Relaxed structures from a DFT study of these cases:
- an O vacancy with added H near the interface of amorphous HfO2 on amorphous SiO2
- an O vacancy near the interface of amorphous HfO2 on amorphous SiO2

They can include metastable forms and reference structures, such as a clean host or a free molecule. Learned potentials proposed many of the starting structures, and made any amorphous part.

A periodic cell (HHf40O149Si35, charge +3), relaxed in r2SCAN:
225
Lattice="11 0 0 0 11 0 0 0 24.3671" pbc="T T T"
O 7.042 3.679 0.11
Si 8.005 2.366 0.203
Hf 8.029 7.368 0.151
Hf 3.349 10.782 0.198
O 1.222 3.296 0.559
Hf 4.367 7.594 0.837
O 0.972 8.664 0.855
O 7.022 1.267 0.967
O 9.316 2.765 1.129
Hf 10.584 4.575 1.135
O 1.684 0.342 1.349
O 6.259 8.056 1.252
O 8.717 5.79 1.447
O 8.996 8.68 1.48
Hf 7.228 10.076 1.492
Hf 10.853 10.512 1.553
O 4.04 0.941 1.831
O 3.553 9.338 1.795
Hf 2.36 2.204 2.009
O 8.959 0.124 2.066
O 0.628 5.85 2.288
O 3.4 6.73 2.395
O 4.146 3.413 2.509
Hf 5.67 1.965 2.666
O 5.806 10.834 2.95
O 7.341 3.063 2.99
Hf 1.502 7.654 3.023
O 0.024 1.163 3.116
Hf 7.901 5.008 3.134
O 0.134 9.206 3.127
Hf 9.162 1.874 3.17
O 9.767 4.131 3.262
O 1.375 3.388 3.364
O 7.479 9.209 3.391
Hf 3.691 10.48 3.428
Hf 9.262 8.386 3.479
Hf 4.013 5.176 3.582
O 5.973 5.579 3.561
O 2.54 1.056 3.856
Hf 0.358 4.948 4.329
O 8.294 6.711 4.312
O 2.764 8.712 4.292
O 10.869 7.096 4.381
O 8.13 0.632 4.472
O 5.427 1.694 4.643
O 2.161 5.939 4.554
Hf 1.057 1.869 4.949
Hf 6.571 10.209 4.889
O 9.919 2.343 5.221
O 4.556 10.251 5.234
O 3.942 3.941 5.284
O 4.434 6.343 5.446
O 6.055 8.254 5.447
O 7.559 4.468 5.47
O 9.25 9.163 5.466
Hf 6.517 6.296 5.585
O 1.293 3.796 5.827
Hf 4 8.376 5.948
O 10.163 5.269 6.06
O 0.218 0.278 6.171
Hf 9.129 0.371 6.191
Hf 9.839 7.3 6.186
Hf 4.474 2.273 6.263
Hf 2.772 5.184 6.448
O 2.508 1.672 6.468
Hf 8.979 3.639 6.562
O 7.177 10.728 6.77
O 8.009 6.854 6.999
O 2.504 9.578 7.129
O 8.27 1.887 7.204
O 0.35 8.102 7.198
O 3.218 7.005 7.435
O 5.863 2.99 7.641
O 4.709 0.695 7.704
O 4.947 8.913 7.836
Hf 0.574 10.106 7.794
O 3.367 3.7 7.923
O 1.247 5.488 7.909
O 10.903 3.008 7.998
O 5.772 5.835 8.005
Hf 1.744 2.423 8.211
Hf 6.654 1.076 8.265
O 9.676 10.71 8.261
O 8.777 4.321 8.56
Hf 3.616 10.273 8.564
Hf 1.649 7.355 8.707
Hf 7.733 6.118 8.827
O 1.847 0.476 8.851
Hf 10.829 4.724 9.154
O 9.764 6.559 9.198
Hf 4.821 7.404 9.166
Hf 4.972 4.064 9.252
O 3.097 8.511 9.603
O 0.498 8.896 9.573
O 6.776 10.511 9.641
O 8.048 1.772 9.745
O 6.853 7.619 9.77
O 5.216 2.062 9.948
O 3.75 5.801 9.885
O 1.518 3.492 10.132
Hf 9.131 0.097 10.173
O 6.718 4.708 10.18
O 1.031 6.226 10.405
Hf 8.152 3.438 10.722
O 8.999 9.126 10.74
O 10.662 0.992 10.878
O 10.054 3.922 10.922
Hf 10.434 7.682 10.875
O 5.014 8.376 11.132
Hf 7 9.203 11.084
O 3.721 10.684 11.242
O 4.025 3.823 11.348
H 2.759 10.831 11.356
Hf 2.551 5.196 11.524
Hf 4.335 1.927 11.693
Hf 0.404 2.595 11.722
O 9.017 6.542 11.887
O 7.818 0.011 11.997
O 2.336 1.664 12.243
Si 4.189 9.297 12.151
O 8.007 2.601 12.466
O 0.456 7.825 12.544
O 5.732 1.498 12.915
O 1.09 4.294 12.895
Si 7.343 1.22 12.995
O 3.404 6.085 13.04
O 7.338 8.159 12.988
O 2.963 8.813 13.014
O 5.445 9.771 13.106
Si 8.471 6.988 13.323
O 0.271 1.93 13.614
Si 1.752 1.36 13.805
O 1.729 10.793 14.014
Si 0.146 7.528 14.099
Si 6.237 8.697 14.112
O 9.642 4.182 14.197
O 7.711 5.865 14.18
O 5.309 7.432 14.344
O 9.544 7.746 14.27
Si 0.249 4.493 14.36
Si 4.296 6.135 14.39
Si 2.295 9.359 14.419
O 7.752 0.867 14.504
O 5.055 4.704 14.547
O 0.511 6.058 14.594
O 2.809 2.072 14.77
O 1.063 8.515 14.974
Si 8.425 4.75 15.143
O 7.081 9.432 15.248
O 3.468 9.43 15.507
O 0.685 3.772 15.723
O 7.214 3.802 15.681
O 3.493 6.38 15.776
Si 7.782 10.857 15.753
Si 5.602 3.954 15.906
O 4.933 2.492 16.127
Si 3.4 2.019 16.303
O 9.17 5.415 16.403
O 9.284 10.813 16.357
O 3.12 0.559 16.898
O 0.349 1.402 16.858
O 6.856 0.344 16.967
Si 3.416 9.992 17.042
Si 0.899 2.934 17.09
O 5.086 4.841 17.172
Si 4.248 6.244 17.224
O 2.514 2.977 17.255
O 5.382 7.377 17.429
Si 10.082 0.623 17.533
O 4.834 9.88 17.703
O 2.427 9.091 17.935
Si 8.982 5.718 17.982
O 7.692 6.602 18.195
Si 6.239 10.441 18.151
O 9.198 1.786 18.271
O 0.177 3.482 18.434
O 3.153 6.514 18.379
O 10.268 6.517 18.525
O 7.096 9.103 18.477
Si 6.518 7.586 18.572
O 10.502 10.595 18.709
O 8.728 4.333 18.766
Si 9.716 3.107 19.076
Si 2.641 7.919 19.056
O 6.05 0.349 19.446
O 1.25 7.662 19.771
Si 10.72 7.228 19.899
O 5.97 7.208 20.052
O 3.689 8.422 20.2
O 9.866 8.566 20.242
Si 9.924 10.177 20.174
O 8.452 10.78 20.422
Si 7.061 0.548 20.671
O 9.714 2.902 20.699
O 7.247 2.13 20.834
O 10.556 6.166 21.12
Si 4.767 7.578 21.077
O 10.88 10.811 21.322
Si 8.4 2.889 21.662
O 3.992 6.276 21.656
O 6.352 10.963 21.989
O 7.846 4.353 22.067
O 5.437 8.48 22.277
O 0.959 1.835 22.662
O 2.589 4.112 22.725
O 5.214 4.209 22.674
Si 10.648 6.561 22.684
Si 0.381 0.304 22.761
Si 3.886 5.138 22.825
O 0.981 7.526 22.79
Si 6.168 9.743 22.99
O 8.586 2.062 23.074
O 9.384 7.418 23.141
O 1.679 10.263 23.134
Si 6.688 4.627 23.182
Si 1.966 2.82 23.485
O 6.725 6.154 23.645
O 10.746 5.296 23.705
Si 1.597 8.652 23.72
O 3.216 8.613 23.833
O 7.525 9.358 23.802
O 10.426 0.011 24.008
O 3.11 1.847 24.118
O 3.905 5.913 24.241
O 5.293 10.309 24.258

A periodic cell (HHf40O149Si35, charge +2, net moment 1 μB), relaxed in r2SCAN:
225
Lattice="11 0 0 0 11 0 0 0 24.3671" pbc="T T T"
O 7.027 3.677 0.112
Si 7.99 2.365 0.217
Hf 8.034 7.365 0.176
Hf 3.346 10.785 0.216
O 1.221 3.288 0.571
O 0.94 8.694 0.814
Hf 4.362 7.607 0.863
O 7.013 1.265 0.984
O 9.309 2.767 1.127
Hf 10.575 4.585 1.139
O 1.686 0.336 1.346
O 6.26 8.052 1.278
O 8.713 5.795 1.475
O 8.993 8.689 1.494
Hf 7.226 10.075 1.518
Hf 10.854 10.507 1.532
O 3.524 9.33 1.827
O 4.03 0.938 1.858
Hf 2.336 2.188 2.039
O 8.968 0.124 2.06
O 0.653 5.838 2.267
O 3.411 6.729 2.415
O 4.15 3.41 2.536
Hf 5.666 1.972 2.702
O 7.342 3.074 2.998
O 5.794 10.827 2.968
O 0.054 1.204 3.075
Hf 1.526 7.645 3.063
O 0.164 9.214 3.118
Hf 9.183 1.882 3.164
Hf 7.899 5.021 3.195
O 9.774 4.127 3.254
O 1.401 3.39 3.379
O 7.488 9.217 3.424
Hf 9.285 8.41 3.492
Hf 3.687 10.479 3.461
Hf 4.018 5.174 3.621
O 5.974 5.598 3.602
O 2.547 1.057 3.903
Hf 0.382 4.931 4.307
O 8.317 6.741 4.346
O 10.87 7.083 4.335
O 2.764 8.722 4.345
O 8.139 0.632 4.454
O 2.16 5.95 4.548
O 5.436 1.696 4.675
Hf 6.563 10.225 4.914
Hf 1.069 1.87 5.006
O 9.947 2.335 5.214
O 3.943 3.933 5.313
O 4.55 10.287 5.276
O 7.577 4.495 5.45
O 4.412 6.367 5.472
O 6.042 8.274 5.51
O 9.327 9.163 5.485
Hf 6.485 6.309 5.659
O 1.31 3.796 5.821
O 10.193 5.243 6.024
Hf 3.991 8.425 6.033
O 0.233 0.217 6.064
Hf 9.826 7.24 6.148
Hf 9.147 0.378 6.17
Hf 4.473 2.255 6.311
Hf 2.756 5.197 6.475
O 2.49 1.639 6.588
Hf 8.982 3.653 6.557
O 7.203 10.734 6.761
O 8.031 6.863 7
O 0.41 7.946 7.135
O 8.277 1.896 7.152
O 2.524 9.658 7.204
O 3.191 7.029 7.446
O 5.87 2.998 7.604
Hf 0.544 9.923 7.598
O 4.747 0.718 7.853
O 3.398 3.747 7.902
O 5.791 5.887 7.947
O 4.917 8.979 7.93
O 10.948 2.98 8.046
O 1.255 5.415 7.98
O 9.714 10.657 8.193
Hf 6.739 1.097 8.302
Hf 1.831 2.471 8.32
O 8.747 4.322 8.495
Hf 1.67 7.284 8.79
Hf 3.614 10.319 8.758
O 1.588 0.377 8.926
Hf 7.765 6.153 8.855
Hf 5.022 4.09 9.231
Hf 10.773 4.653 9.223
Hf 4.84 7.415 9.202
O 9.763 6.519 9.252
O 0.461 8.832 9.494
O 8.318 1.716 9.644
O 6.949 10.519 9.607
O 6.896 7.689 9.726
O 3.086 8.48 9.656
H 1.068 0.418 9.792
O 3.719 5.826 9.866
Hf 9.235 0.015 10.12
O 5.853 2.324 10.091
O 1.408 3.537 10.215
O 6.722 4.864 10.167
O 1.017 6.191 10.469
Hf 7.91 3.31 10.688
O 10.863 0.868 10.796
O 9.019 9.094 10.799
O 9.874 3.777 10.916
Hf 10.448 7.662 10.914
O 4.012 10.666 10.978
O 3.977 3.716 11.11
O 5.064 8.293 11.133
Hf 7.009 9.236 11.105
Hf 4.285 1.757 11.411
Hf 2.549 5.1 11.48
Hf 0.307 2.574 11.758
O 7.84 0.027 11.986
O 9.1 6.534 11.978
Si 4.217 9.38 11.993
O 2.363 1.737 12.25
O 7.843 2.603 12.486
O 0.493 7.887 12.549
O 5.589 1.383 12.785
O 1.038 4.262 12.899
O 3.023 8.911 12.928
Si 7.204 1.188 12.957
O 3.399 6.001 13.006
O 7.382 8.156 13
O 5.501 9.746 13.014
Si 8.526 7.021 13.387
O 0.262 1.863 13.612
Si 1.792 1.386 13.777
Si 0.199 7.565 14.1
Si 6.216 8.68 14.064
O 1.807 10.833 14.076
O 9.628 4.161 14.216
O 7.753 5.917 14.263
Si 4.292 6.108 14.347
O 5.296 7.406 14.284
O 9.601 7.81 14.314
Si 0.233 4.503 14.363
Si 2.391 9.386 14.363
O 7.577 0.865 14.488
O 5.072 4.693 14.539
O 0.5 6.069 14.573
O 2.754 2.156 14.798
O 1.185 8.508 14.945
Si 8.426 4.74 15.17
O 7.012 9.414 15.246
O 3.557 9.418 15.48
O 0.671 3.797 15.737
O 7.206 3.801 15.702
O 3.487 6.366 15.736
Si 7.679 10.859 15.732
Si 5.59 3.951 15.905
O 4.904 2.501 16.151
Si 3.365 2.028 16.303
O 9.19 10.862 16.33
O 9.192 5.357 16.446
O 3.103 0.544 16.851
O 0.282 1.418 16.855
O 6.768 0.334 16.965
Si 3.411 9.98 17.01
Si 0.863 2.937 17.091
O 5.077 4.854 17.165
Si 4.228 6.248 17.187
O 2.474 2.946 17.297
O 5.347 7.398 17.405
Si 10.004 0.647 17.511
O 4.766 9.889 17.803
O 2.397 9.07 17.877
Si 8.957 5.716 18.002
O 7.656 6.603 18.149
Si 6.196 10.442 18.174
O 9.136 1.809 18.275
O 3.129 6.51 18.344
O 0.134 3.489 18.435
O 10.226 6.542 18.541
Si 6.487 7.588 18.546
O 7.067 9.105 18.476
O 10.421 10.607 18.683
O 8.697 4.359 18.831
Si 2.621 7.918 19.016
Si 9.681 3.115 19.089
O 6.049 0.351 19.473
O 1.234 7.669 19.747
Si 10.705 7.246 19.905
O 5.946 7.201 20.029
O 3.665 8.414 20.172
Si 9.908 10.199 20.172
O 9.865 8.589 20.262
O 8.44 10.787 20.474
Si 7.047 0.555 20.703
O 9.701 2.885 20.71
O 7.226 2.139 20.857
O 10.544 6.183 21.127
Si 4.748 7.586 21.057
O 10.896 10.844 21.291
Si 8.392 2.887 21.678
O 3.979 6.288 21.657
O 6.335 10.979 22.025
O 7.852 4.357 22.081
O 5.425 8.496 22.25
Si 0.397 0.319 22.739
O 0.974 1.852 22.655
O 2.595 4.123 22.747
O 5.215 4.229 22.671
Si 10.653 6.573 22.692
Si 3.887 5.155 22.833
O 0.994 7.532 22.771
Si 6.158 9.736 23.004
O 8.57 2.056 23.087
O 1.695 10.277 23.105
Si 6.689 4.635 23.19
O 9.397 7.43 23.17
Si 1.976 2.823 23.501
O 6.736 6.162 23.649
O 10.75 5.301 23.704
Si 1.596 8.669 23.7
O 3.212 8.623 23.849
O 7.515 9.348 23.813
O 10.441 0.023 23.985
O 3.118 1.841 24.12
O 3.916 5.934 24.246
O 5.287 10.282 24.285

A periodic cell (HHf40O149Si35, charge +3), relaxed in r2SCAN:
225
Lattice="11 0 0 0 11 0 0 0 24.3671" pbc="T T T"
O 7.017 3.663 0.117
Si 7.99 2.358 0.213
Hf 8.027 7.352 0.174
Hf 3.352 10.772 0.206
O 1.211 3.281 0.594
Hf 4.368 7.578 0.86
O 0.968 8.634 0.864
O 7.02 1.256 0.995
O 9.302 2.765 1.137
Hf 10.559 4.58 1.14
O 1.687 0.314 1.35
O 6.258 8.047 1.286
O 8.717 5.789 1.488
O 8.995 8.68 1.497
Hf 7.225 10.063 1.51
Hf 10.85 10.5 1.544
O 4.035 0.928 1.85
O 3.535 9.311 1.813
Hf 2.343 2.171 2.028
O 8.968 0.114 2.081
O 0.659 5.802 2.305
O 3.401 6.71 2.423
O 4.148 3.395 2.544
Hf 5.668 1.957 2.702
O 7.34 3.066 3.013
Hf 1.5 7.644 3.017
O 5.789 10.816 2.967
O 0.05 1.198 3.07
O 0.153 9.215 3.137
Hf 9.167 1.879 3.17
Hf 7.903 5.009 3.206
O 9.781 4.118 3.266
O 7.482 9.218 3.428
Hf 3.695 10.45 3.44
O 1.429 3.361 3.455
Hf 9.272 8.411 3.494
Hf 4.024 5.157 3.611
O 5.975 5.596 3.597
O 2.538 1.006 3.862
Hf 0.38 4.902 4.337
O 10.875 7.067 4.336
O 2.763 8.689 4.327
O 8.314 6.744 4.354
O 8.126 0.631 4.464
O 2.165 5.878 4.598
O 5.434 1.676 4.682
Hf 6.549 10.23 4.913
Hf 1.068 1.802 4.95
O 9.937 2.336 5.217
O 3.989 3.935 5.332
O 4.531 10.281 5.28
O 7.585 4.509 5.457
O 4.419 6.371 5.472
O 6.035 8.279 5.506
O 9.314 9.165 5.498
Hf 6.5 6.312 5.646
O 1.345 3.684 5.972
O 10.207 5.236 6.042
Hf 3.987 8.419 6.008
O 0.213 0.224 6.089
Hf 9.826 7.242 6.143
Hf 9.122 0.377 6.18
Hf 4.48 2.245 6.32
O 2.524 1.581 6.513
Hf 2.825 5.215 6.475
Hf 8.981 3.64 6.596
O 7.156 10.751 6.773
O 8.028 6.871 7.003
O 0.401 7.964 7.145
O 8.254 1.891 7.167
O 2.5 9.645 7.2
O 3.198 7.029 7.457
O 5.879 2.999 7.639
Hf 0.533 9.945 7.635
O 3.418 3.715 7.912
O 4.91 8.981 7.927
O 4.686 0.769 7.966
Hf 1.652 2.674 8.006
O 10.738 3.067 7.96
O 1.282 5.363 7.982
O 5.785 5.894 7.971
O 9.7 10.676 8.209
Hf 6.716 1.099 8.327
O 8.687 4.353 8.55
Hf 3.599 10.28 8.725
Hf 1.655 7.277 8.771
O 1.665 0.577 8.871
Hf 7.741 6.178 8.856
Hf 10.726 4.698 9.229
O 9.767 6.562 9.228
Hf 4.833 7.42 9.217
Hf 5.024 4.093 9.257
O 0.482 8.867 9.497
O 6.97 10.519 9.615
H 1.131 0.594 9.718
O 8.263 1.752 9.674
O 3.065 8.47 9.659
O 6.88 7.694 9.761
O 3.739 5.817 9.876
Hf 9.204 0.04 10.129
O 5.736 2.268 10.116
O 1.39 3.468 10.07
O 6.699 4.858 10.201
O 1.006 6.183 10.45
Hf 7.962 3.367 10.709
O 10.846 0.873 10.773
O 9.024 9.126 10.82
O 9.911 3.808 10.922
Hf 10.447 7.691 10.915
O 4.033 10.751 10.968
O 3.907 3.665 11.087
O 5.042 8.357 11.117
Hf 7.005 9.252 11.128
Hf 2.545 5.115 11.484
Hf 4.372 1.764 11.576
Hf 0.363 2.558 11.695
O 9.082 6.555 11.945
O 7.811 0.063 12.001
Si 4.211 9.444 11.988
O 2.375 1.692 12.245
O 7.872 2.635 12.494
O 0.511 7.865 12.534
O 1.062 4.263 12.85
O 3.003 8.995 12.906
Si 7.267 1.228 13.019
O 5.637 1.471 12.96
O 3.41 6.023 12.98
O 7.382 8.177 13.002
O 5.506 9.783 13.004
Si 8.524 7.028 13.372
O 0.259 1.903 13.569
Si 1.767 1.378 13.778
Si 0.215 7.539 14.088
Si 6.215 8.709 14.067
O 1.706 10.833 14.108
O 9.627 4.175 14.18
O 7.748 5.921 14.237
Si 0.236 4.478 14.329
Si 4.297 6.128 14.335
O 5.287 7.438 14.263
O 9.617 7.795 14.29
Si 2.366 9.409 14.365
O 7.692 0.882 14.523
O 5.073 4.709 14.511
O 0.521 6.042 14.542
O 2.768 2.13 14.774
O 1.202 8.474 14.935
Si 8.431 4.747 15.149
O 7.02 9.442 15.239
O 3.548 9.459 15.459
O 0.665 3.765 15.7
O 7.208 3.805 15.669
O 3.492 6.381 15.72
Si 7.73 10.858 15.76
Si 5.594 3.96 15.88
O 4.911 2.507 16.117
Si 3.374 2.035 16.291
O 9.195 5.364 16.424
O 9.235 10.816 16.362
O 3.113 0.562 16.866
O 0.308 1.406 16.855
O 6.814 0.341 16.983
Si 3.421 9.996 17.003
Si 0.87 2.935 17.076
O 5.077 4.857 17.139
Si 4.23 6.252 17.176
O 2.482 2.972 17.263
O 5.353 7.395 17.4
Si 10.044 0.626 17.531
O 4.796 9.892 17.756
O 2.416 9.077 17.869
Si 8.96 5.707 17.987
O 7.659 6.591 18.143
Si 6.215 10.437 18.174
O 9.165 1.787 18.283
O 3.127 6.51 18.329
O 0.141 3.492 18.416
O 10.229 6.526 18.536
Si 6.492 7.578 18.545
O 7.075 9.095 18.479
O 10.472 10.597 18.706
O 8.698 4.34 18.801
Si 2.625 7.918 19.006
Si 9.692 3.11 19.08
O 6.048 0.336 19.478
O 1.236 7.67 19.733
Si 10.71 7.235 19.897
O 5.947 7.186 20.026
O 3.67 8.405 20.165
Si 9.921 10.182 20.18
O 9.864 8.572 20.262
O 8.454 10.783 20.459
Si 7.059 0.546 20.697
O 9.706 2.899 20.706
O 7.237 2.131 20.855
O 10.558 6.172 21.124
Si 4.749 7.574 21.051
O 10.896 10.814 21.317
Si 8.396 2.888 21.674
O 3.976 6.282 21.664
O 6.359 10.97 22.026
O 7.845 4.352 22.088
O 5.428 8.486 22.247
O 0.96 1.829 22.685
O 5.204 4.216 22.674
Si 10.647 6.558 22.688
Si 0.386 0.295 22.761
O 2.58 4.111 22.753
Si 3.876 5.142 22.831
O 0.981 7.521 22.793
Si 6.164 9.726 22.995
O 8.579 2.057 23.088
O 1.682 10.251 23.147
Si 6.677 4.622 23.193
O 9.383 7.405 23.165
Si 1.96 2.817 23.513
O 10.746 5.291 23.711
O 6.718 6.146 23.672
Si 1.602 8.639 23.73
O 7.514 9.332 23.818
O 3.219 8.601 23.851
O 10.425 10.993 24.003
O 3.104 1.842 24.146
O 3.901 5.911 24.252
O 5.292 10.281 24.276

A periodic cell (HHf40O149Si35, charge +1), relaxed in r2SCAN:
225
Lattice="11 0 0 0 11 0 0 0 24.3671" pbc="T T T"
O 7.021 3.694 0.097
Si 7.976 2.376 0.21
Hf 8.038 7.372 0.181
Hf 3.332 10.791 0.211
O 1.215 3.27 0.579
O 0.873 8.716 0.719
Hf 4.349 7.623 0.878
O 6.995 1.274 0.962
O 9.298 2.785 1.106
Hf 10.57 4.6 1.139
O 1.656 0.299 1.296
O 6.257 8.048 1.273
O 8.711 5.805 1.474
O 9.003 8.71 1.484
Hf 7.225 10.089 1.52
Hf 10.823 10.469 1.468
O 3.49 9.319 1.839
O 3.978 0.935 1.878
O 8.968 0.146 2.035
Hf 2.231 2.124 2.088
O 0.652 5.837 2.27
O 3.41 6.728 2.423
O 4.139 3.405 2.542
Hf 5.646 1.984 2.693
O 0.106 1.296 2.961
O 7.35 3.062 2.985
O 5.797 10.834 2.951
Hf 9.211 1.896 3.148
Hf 1.559 7.638 3.123
O 0.18 9.202 3.08
O 9.779 4.128 3.243
Hf 7.889 5.02 3.206
O 1.438 3.406 3.427
O 7.506 9.224 3.413
Hf 9.302 8.399 3.493
Hf 3.686 10.472 3.477
Hf 4.011 5.155 3.63
O 5.967 5.587 3.604
O 2.514 1.019 3.943
Hf 0.382 4.936 4.313
O 8.328 6.738 4.332
O 8.18 0.632 4.44
O 10.883 7.089 4.35
O 2.766 8.735 4.378
O 2.158 5.969 4.548
O 5.439 1.709 4.662
Hf 6.589 10.227 4.911
Hf 1.098 1.908 5.083
O 9.984 2.343 5.205
O 3.937 3.944 5.318
O 4.581 10.288 5.261
O 7.578 4.495 5.434
O 4.41 6.389 5.481
O 6.07 8.28 5.515
O 9.354 9.155 5.463
Hf 6.476 6.316 5.684
O 1.307 3.837 5.835
O 0.258 0.214 6.049
O 10.189 5.247 6.019
Hf 4.018 8.455 6.085
Hf 9.176 0.374 6.166
Hf 9.845 7.248 6.167
Hf 4.499 2.26 6.32
Hf 8.979 3.661 6.545
Hf 2.756 5.218 6.497
O 2.514 1.663 6.632
O 7.263 10.709 6.746
O 8.049 6.865 6.997
O 8.292 1.895 7.128
O 0.434 7.947 7.144
O 2.557 9.7 7.208
O 3.201 7.046 7.464
O 5.884 3 7.605
Hf 0.58 9.927 7.593
O 4.838 0.663 7.723
O 3.409 3.785 7.895
O 5.804 5.911 7.915
O 4.933 8.998 7.942
O 1.259 5.444 7.993
O 0.027 2.947 8.117
O 9.733 10.649 8.181
Hf 6.762 1.093 8.287
Hf 1.952 2.44 8.436
O 8.761 4.316 8.466
Hf 1.69 7.298 8.828
Hf 3.62 10.428 8.797
O 1.553 0.327 8.93
Hf 7.766 6.147 8.855
Hf 5.011 4.061 9.245
Hf 10.796 4.626 9.219
Hf 4.841 7.438 9.195
O 9.758 6.502 9.264
O 0.451 8.82 9.506
O 8.364 1.703 9.629
O 6.947 10.524 9.604
O 6.904 7.694 9.717
O 3.099 8.521 9.652
H 1.047 0.389 9.803
O 3.706 5.843 9.873
Hf 9.258 0.005 10.112
O 5.928 2.344 10.093
O 6.731 4.87 10.154
O 1.426 3.569 10.272
O 1.025 6.204 10.494
Hf 7.886 3.285 10.678
O 10.874 0.862 10.816
O 9.012 9.079 10.79
O 9.867 3.768 10.913
Hf 10.44 7.647 10.912
O 4.001 10.628 11.002
Hf 7.008 9.238 11.096
O 4.016 3.743 11.154
O 5.074 8.266 11.15
Hf 4.221 1.757 11.327
Hf 2.563 5.104 11.484
Hf 0.292 2.583 11.771
O 7.865 0.007 11.984
O 9.101 6.521 11.998
Si 4.214 9.35 12.003
O 2.35 1.75 12.253
O 7.84 2.587 12.484
O 0.465 7.906 12.564
O 5.579 1.332 12.687
Si 7.174 1.17 12.92
O 1.029 4.262 12.924
O 3.021 8.866 12.939
O 3.391 6.001 13.034
O 7.373 8.145 13.004
O 5.484 9.726 13.037
Si 8.517 7.015 13.396
O 0.256 1.856 13.627
Si 1.789 1.384 13.773
Si 0.177 7.573 14.109
Si 6.211 8.666 14.07
O 1.826 10.827 14.054
O 9.624 4.15 14.238
O 7.743 5.906 14.27
O 5.302 7.388 14.321
O 9.579 7.806 14.336
Si 0.228 4.509 14.374
Si 4.287 6.1 14.365
Si 2.382 9.373 14.356
O 7.514 0.858 14.47
O 5.064 4.683 14.561
O 0.481 6.079 14.589
O 2.741 2.147 14.812
O 1.165 8.519 14.955
Si 8.417 4.733 15.177
O 7.005 9.402 15.257
O 3.541 9.404 15.483
O 7.201 3.792 15.722
Si 7.657 10.862 15.713
O 0.671 3.814 15.756
O 3.481 6.353 15.758
Si 5.584 3.938 15.92
O 4.897 2.488 16.167
Si 3.356 2.016 16.309
O 9.177 10.884 16.293
O 9.178 5.359 16.453
O 3.093 0.532 16.862
O 0.275 1.42 16.85
O 6.771 0.327 16.973
Si 3.403 9.968 17.006
Si 0.861 2.936 17.094
O 5.072 4.838 17.186
Si 4.224 6.233 17.204
O 2.47 2.934 17.309
O 5.342 7.383 17.424
Si 9.986 0.652 17.485
O 4.766 9.875 17.787
O 2.394 9.061 17.883
Si 8.952 5.716 18.007
O 7.651 6.597 18.176
Si 6.19 10.432 18.172
O 9.125 1.814 18.259
O 0.134 3.479 18.444
O 3.126 6.498 18.363
O 10.222 6.546 18.538
O 7.059 9.098 18.489
Si 6.479 7.581 18.563
O 10.387 10.598 18.651
O 8.698 4.358 18.838
Si 2.616 7.911 19.023
Si 9.676 3.109 19.087
O 6.029 0.336 19.475
O 1.228 7.663 19.749
Si 10.695 7.248 19.906
O 5.936 7.196 20.046
O 3.658 8.417 20.175
Si 9.896 10.207 20.152
O 9.862 8.597 20.256
O 8.426 10.785 20.468
Si 7.03 0.549 20.703
O 9.689 2.867 20.705
O 7.211 2.135 20.843
O 10.518 6.186 21.123
Si 4.737 7.588 21.069
O 10.897 10.875 21.242
Si 8.376 2.88 21.669
O 3.959 6.295 21.664
O 6.323 10.981 22.03
O 7.844 4.355 22.057
O 5.414 8.504 22.253
O 0.965 1.872 22.638
Si 0.401 0.334 22.698
O 5.213 4.246 22.659
Si 10.659 6.582 22.688
O 1.01 7.531 22.714
O 2.595 4.128 22.77
Si 3.882 5.163 22.844
Si 6.15 9.739 23.014
O 1.7 10.289 23.042
O 8.547 2.055 23.077
Si 6.691 4.649 23.174
O 9.413 7.446 23.18
Si 1.977 2.817 23.511
O 6.757 6.178 23.616
Si 1.587 8.686 23.645
O 10.763 5.313 23.7
O 3.198 8.634 23.845
O 7.512 9.353 23.809
O 10.429 0.027 23.928
O 3.119 1.809 24.074
O 3.929 5.949 24.25
O 5.281 10.274 24.299
